crystal; case; theory; remark; result
amorphous In-Zn oxide (In:Zn = 5:1); "O atom (bonded to 4 In; 3.89 Å from the defect) at an O vacancy holding two H (charge 0; as two H on metals; the missing O was bonded to 3 In; nearest metals In at 1.8 Å, In at 2.3 Å, In at 2.4 Å, In at 3.1 Å and In at 3.3 Å)"; HSE06 on r²SCAN geometries; "such values missed their lab check; a learned potential made the glass"; ¹⁷O C_Q 2.54 MHz
amorphous Ga-Zn oxide (Ga:Zn = 1:2); "O atom (bonded to 1 Ga and 2 Zn; 2.55 Å from the defect) at an O vacancy holding one H (charge -1; as H on metal; the missing O was bonded to 3 Ga; nearest metals Ga at 1.5 Å, Ga at 1.9 Å, Ga at 2.0 Å, Zn at 2.5 Å and Zn at 3.4 Å)"; HSE06 on r²SCAN geometries; "such values missed their lab check; a learned potential made the glass; it may ionize in a larger cell; metals trap two of the electrons, and in HSE06 such forms are almost never as stable as charge +1"; ¹⁷O C_Q 5.13 MHz
amorphous In-Ga-Zn oxide (In:Ga:Zn = 1:4:1); "O atom (bonded to 1 In, 1 Ga and 2 Zn; 3.96 Å from the defect) at an O vacancy holding one H (charge +1; as H on metal; the missing O was bonded to 1 In, 1 Ga and 1 Zn; nearest metals Ga at 1.9 Å, In at 2.1 Å, Zn at 2.2 Å, Ga at 3.5 Å and Zn at 3.6 Å)"; HSE06 on r²SCAN geometries; "such values missed their lab check; a learned potential made the glass"; ¹⁷O C_Q -2.06 MHz
amorphous indium-gallium oxide (3:1 In:Ga); O atom (bonded to 2 In and 1 Ga at 1.86 to 2.20 Å), defect-free, quenched sample 7; HSE06 on r²SCAN geometries; "such values missed their lab check; a learned potential made the glass"; ¹⁷O C_Q 5.71 MHz
In2O3 in the amorphous phase; "O atom (bonded to 4 In; 3.30 Å from the defect) at an O vacancy with one H 3.8 Å away (charge -1; as H on metal; the missing O was bonded to 3 In; the metals nearest to the vacant site are In at 1.8 Å, In at 1.9 Å, In at 2.2 Å, In at 3.5 Å and In at 3.5 Å)"; LAK on r²SCAN geometries; "such values missed their lab check; a learned potential made the glass; it may ionize in a larger cell; metals trap two of the electrons, and in HSE06 such forms are almost never as stable as charge +1"; ¹⁷O C_Q 2.34 MHz
Ga2O3 in the amorphous phase; O atom (bonded to 4 Ga at 1.96 to 2.11 Å), defect-free, quenched sample 7; r²SCAN; "such values missed their lab check; a learned potential made the glass"; "¹⁷O C_Q -1.24 MHz; quadrupolar asymmetry parameter η_Q 0.88"
amorphous 10:1:1 indium-gallium-zinc oxide; "O atom (bonded to 3 In and 1 Zn; 3.33 Å from the defect) at interstitial H (charge -1; as H on metal; nearest metals In at 1.7 Å, Zn at 2.2 Å, Ga at 3.0 Å, In at 3.1 Å and In at 3.5 Å)"; HSE06 on r²SCAN geometries; "such values missed their lab check; a learned potential made the glass; usually not the lowest form at this charge; includes a lasting rearrangement of the glass"; ¹⁷O C_Q 2.63 MHz
amorphous indium-zinc oxide (2:1 In:Zn); "O atom (bonded to 4 In; 3.32 Å from the defect) at interstitial H (charge +1; as a hydroxyl; nearest metals Zn at 2.4 Å, In at 2.6 Å, In at 2.8 Å, In at 2.9 Å and In at 3.0 Å)"; HSE06 on r²SCAN geometries; "such values missed their lab check; a learned potential made the glass; the structure isn't a minimum in HSE06"; ¹⁷O C_Q -3.89 MHz
amorphous gallium-zinc oxide (2:1 Ga:Zn); "O atom (bonded to 2 Ga and 1 Zn; 2.88 Å from the defect) at interstitial H (charge -1; as H on metal; nearest metals Ga at 1.6 Å, Ga at 2.7 Å, Zn at 2.8 Å, Zn at 3.0 Å and Ga at 3.0 Å)"; LAK on r²SCAN geometries; "such values missed their lab check; a learned potential made the glass; usually not the lowest form at this charge; includes a lasting rearrangement of the glass"; ¹⁷O C_Q -3.26 MHz
amorphous In-Ga oxide (In:Ga = 1:5); O atom (bonded to 3 Ga at 1.87 to 1.89 Å), defect-free, quenched sample 3; HSE06 on r²SCAN geometries; "such values missed their lab check; a learned potential made the glass"; ¹⁷O C_Q 6.30 MHz
amorphous indium-gallium oxide (1:1 In:Ga); O atom (bonded to 3 In at 2.05 to 2.22 Å), defect-free, quenched sample 6; r²SCAN; "such values missed their lab check; a learned potential made the glass"; "¹⁷O C_Q -3.90 MHz; quadrupolar asymmetry parameter η_Q 0.62"
amorphous In-Ga-Zn oxide (In:Ga:Zn = 1:1:2); O atom (bonded to 1 Ga and 3 Zn at 1.82 to 2.07 Å), defect-free, quenched sample 7; r²SCAN; "such values missed their lab check; a learned potential made the glass"; "¹⁷O C_Q -2.51 MHz; quadrupolar asymmetry parameter η_Q 0.25"
amorphous 3:1:1 indium-gallium-zinc oxide; O atom (bonded to 2 In and 1 Ga at 1.93 to 2.19 Å), defect-free, quenched sample 7; HSE06 on r²SCAN geometries; "such values missed their lab check; a learned potential made the glass"; ¹⁷O C_Q 4.57 MHz
amorphous 2:1:3 indium-gallium-zinc oxide; O atom (bonded to 1 In and 2 Ga at 1.83 to 2.23 Å), defect-free, quenched sample 4; r²SCAN; "such values missed their lab check; a learned potential made the glass"; "¹⁷O C_Q 3.96 MHz; quadrupolar asymmetry parameter η_Q 0.24"
amorphous indium-zinc oxide (1:2 In:Zn); "O atom (bonded to 1 In and 3 Zn; 3.40 Å from the defect) at an O vacancy (charge +2; the missing O was bonded to 1 In and 3 Zn; nearest metals Zn at 2.5 Å, In at 2.8 Å, Zn at 2.9 Å, Zn at 3.0 Å and Zn at 3.1 Å)"; LAK on r²SCAN geometries; "such values missed their lab check; a learned potential made the glass"; ¹⁷O C_Q 1.76 MHz
amorphous In-Ga-Zn oxide (In:Ga:Zn = 5:1:3); "O atom (bonded to 3 In and 1 Ga; to 2 In and 1 Ga without the defect; 2.84 Å from the defect) at interstitial H (charge -1; as H on metal; nearest metals Zn at 1.7 Å, In at 1.9 Å, In at 2.7 Å, In at 3.3 Å and Ga at 3.3 Å)"; LAK on r²SCAN geometries; "such values missed their lab check; a learned potential made the glass; usually not the lowest form at this charge"; ¹⁷O C_Q 4.00 MHz
amorphous 1:3:2 indium-gallium-zinc oxide; "O atom (bonded to 1 Ga and 3 Zn; to 2 Ga and 1 Zn without the defect; 3.41 Å from the defect) at interstitial H (charge +1; as a hydroxyl; nearest metals Ga at 2.3 Å, Zn at 2.4 Å, Zn at 2.4 Å, Ga at 2.7 Å and Zn at 2.7 Å)"; HSE06 on r²SCAN geometries; "such values missed their lab check; a learned potential made the glass; the sign means little, as η is near 1"; ¹⁷O C_Q 2.20 MHz
amorphous indium-gallium oxide (1:2 In:Ga); O atom (bonded to 1 In and 2 Ga at 1.83 to 2.10 Å), defect-free, quenched sample 4; r²SCAN; "such values missed their lab check; a learned potential made the glass"; "¹⁷O C_Q 5.91 MHz; quadrupolar asymmetry parameter η_Q 0.23"
amorphous indium-gallium oxide (2:1 In:Ga); "O atom (bonded to 3 In; 3.88 Å from the defect) at an O vacancy holding one H (charge +1; as H on metal; the missing O was bonded to 4 In; nearest metals In at 2.1 Å, In at 2.1 Å, In at 2.4 Å, In at 2.5 Å and Ga at 3.4 Å)"; LAK on r²SCAN geometries; "such values missed their lab check; a learned potential made the glass"; ¹⁷O C_Q 4.10 MHz
amorphous Ga-Zn oxide (Ga:Zn = 5:1); "O atom (bonded to 3 Ga; 3.19 Å from the defect) at interstitial H (charge +1; as a hydroxyl; nearest metals Ga at 2.4 Å, Ga at 2.4 Å, Ga at 2.4 Å, Ga at 2.5 Å and Ga at 2.9 Å)"; r²SCAN; "such values missed their lab check; a learned potential made the glass"; "¹⁷O C_Q 6.02 MHz; quadrupolar asymmetry parameter η_Q 0.46"
amorphous 1:3:6 indium-gallium-zinc oxide; O atom (bonded to 1 Ga and 3 Zn at 1.85 to 2.06 Å), defect-free, quenched sample 8; r²SCAN; "such values missed their lab check; a learned potential made the glass"; "¹⁷O C_Q -3.83 MHz; quadrupolar asymmetry parameter η_Q 0.82"
amorphous 2:1:2 indium-gallium-zinc oxide; O atom (bonded to 2 In and 2 Zn at 1.89 to 2.15 Å), defect-free, quenched sample 6; r²SCAN; "such values missed their lab check; a learned potential made the glass"; "¹⁷O C_Q 2.31 MHz; quadrupolar asymmetry parameter η_Q 0.55"
amorphous In-Zn oxide (In:Zn = 1:3); "O atom (bonded to 1 In and 2 Zn; 1.99 Å from the defect) at interstitial H (charge -1; as a hydroxyl; nearest metals Zn at 2.4 Å, Zn at 2.9 Å, In at 2.9 Å, Zn at 2.9 Å and In at 3.0 Å)"; r²SCAN; "such values missed their lab check; a learned potential made the glass; it may ionize in a larger cell; metals trap two of the electrons, and in HSE06 such forms are almost never as stable as charge +1; includes a lasting rearrangement of the glass"; "¹⁷O C_Q 3.94 MHz; quadrupolar asymmetry parameter η_Q 0.67"
amorphous indium-zinc oxide (1:5 In:Zn); "O atom (neighbours Zn at 1.94 Å (which has 4 O), Zn at 1.98 Å (4 O), Zn at 2.02 Å (3 O), Zn at 2.07 Å (4 O); 2.95 Å from the defect) at an O vacancy holding one H (charge +1; as H on metal; the missing O was bonded to 1 In and 3 Zn; nearest metals Zn at 2.0 Å, Zn at 2.2 Å, In at 2.6 Å, Zn at 2.7 Å and Zn at 3.2 Å)"; HSE06 on r²SCAN geometries; "such values missed their lab check; a learned potential made the glass"; "¹⁷O C_Q -1.71 MHz; quadrupolar asymmetry parameter η_Q 0.31"